Simulation summary

Compound, System, Theory, Bader charge on the reacting Zr atom in the transition state [e], Bader charge on the reacting C atom in the transition state [e]
"monoclinic ZrO2(-111), hydroxylated (4.5 bridging OH per nm²)", "reaction butanal → butanal* (bound by its C and its O), A = 1.33 nm² per cell", r²SCAN+rVV10, 2.69, 1.04